formula, space group, system, experiment, functional, remark, result
MgO, Fm-3m, +1.6% biaxial strain in the (111) plane, "unstrained MgO (rock salt, Fm-3m): band gap = 7.7 eV", GW (G₀W₀@PBE), -, "theoretical direct gap Eg,dir 6.469 eV"
MnFeNi6, P4/mmm, +2.4% biaxial strain in the (110) plane, -, PBEsol, -, a 3.517 Å; c-axis length 7.174 Å; crystallographic density Dx 8.669 g/cm^3; average nearest-neighbor distance 2.440 Å; minimum first-shell coordination distance d_min of Ni 2.440 Å; maximum first-shell Ni–neighbour separation r_max 2.534 Å
Al5B2P7, R3m, -, -, PET-OMAD-S (machine-learned potential), without LO-TO splitting, highest-frequency Γ mode without LO–TO splitting 703 1/cm
orthorhombic GeTiO₄, Cmmm, -, -, PBE, -, "theoretical direct gap Eg,dir 1.200 eV"
monoclinic ordered Sn₀.₂₅Ge₀.₁₂₅Si₀.₆₂₅, Cm, -, -, PBEsol, -, minimum first-shell coordination distance d_min of Si 2.371 Å; maximum first-shell Si–neighbour separation r_max 2.568 Å
monoclinic CaMgCl₄, C2/m, "C2/m ordering, 50% unlike pairs", -, PBE+D3(BJ), -, CBM effective mass 0.68 m_0
In2GeSiO7, Cm, -, -, MACE-MPA-0 (machine-learned potential), -, atomic volume 13 A^3/atom
cubic Zr₃Ag, Pm3̄m, "-1.5% (001) biaxial strain, out-of-plane dimension fixed", -, AM05, -, lowest optical phonon frequency at Γ (imaginary shown as negative) 120.3 1/cm
Sc5Al2N7, C2/m, -, -, PBE, doubtful: it includes the strain energy of another functional's geometry, formation enthalpy -1.7 eV/atom
monoclinic Fe₂PtNi₂, Cm, (001)-plane biaxial strain: -1.5%, -, PBEsol, -, electronic density of states near the Fermi level (within about 0.2 eV) 0.906 states/eV per atom; spin polarization near the Fermi level -51.85 %; largest atomic spin magnetic moment 2.627 μB; strain energy per atom 5.553 meV/atom; average of the two in-plane principal stresses (tension taken as positive) -5.089 GPa
Hf3SnO8, Pmm2, -1% uniaxial strain along [100], -, PBE, -, a 3.536 Å; unit cell dimension b 7.289 Å; c-axis length 5.318 Å; crystallographic density Dx 9.475 g/cm^3; average nearest-neighbor distance 2.044 Å; minimum first-shell coordination distance d_min of Hf 2.032 Å
tetragonal ordered Cd₀.₂Zn₀.₈O, I4̄m2, -, -, LAK, -, CBM effective mass 0.17 m_0